Computed values

A hafnium atom occupying an aluminum lattice site neighboring an interstitial hydrogen atom in sapphire (aluminum oxide) (C3 geometry, q = 0) was studied in RPBE at r²SCAN's lattice, where its length of the defect's H-Hf bond equals 1.732 Å.